With DFT-PBEsol, we obtain for Ti2MnIr2CuGa2 [P-4m2] a density of states within about 0.2 eV of the Fermi level of 0.312 states/eV per atom, a shear modulus (Hill average) of 88.68 GPa, a Young's modulus (Hill average) of 234.1 GPa, an elastic constant C11 of 351.6 GPa, an elastic constant C12 of 117.8 GPa and an elastic constant C13 of 182.3 GPa.